Computed values

formula	space group	case	theory	lowest optical phonon at the zone centre (negative if imaginary) [cm⁻¹]
Bi₂Te₂Se	-	2D slab, +0.8% biaxial strain in its plane	PET-MAD-S 1.6 (machine-learned potential)	32.57
Li3Bi	P63/mmc	-	GGA-PBEsol	38.05
rhombohedral Ta₂NbN₃	R32	+1.6% biaxial strain in the (10-10) plane	SevenNet-l3i5 (machine-learned potential)	141.1
CdI2-type palladium ditelluride	-	at 3 GPa	MACE-MPA-0 (machine-learned potential)	73.89
α-LiFeO2-type lithium indium oxide	-	-	PBE+D3	103.4
tetragonal KCdBi	P4/nmm	-	LDA	24.63
hexagonal SiGe	P6₃mc	-4.5% biaxial strain in the (11-20) plane	Tersoff (force field)	67.19
orthorhombic Al₃PAs₂	Imm2	-	GFN1-xTB (tight binding)	67.71
rhombohedral antimony sulfide	R3̄m	-	LDA	63.45
trigonal HgSiNP	P3m1	+0.75% uniaxial strain along [11-20]	PET-OMat-S (machine-learned potential)	67.99
zinc-blende GaAs	F-43m	+2.25% shear strain between [110] and [001]	GGA-PBE	248.7
rhombohedral LaNdBi₂	R3̄m	-	PET-OMat-S (machine-learned potential)	79.61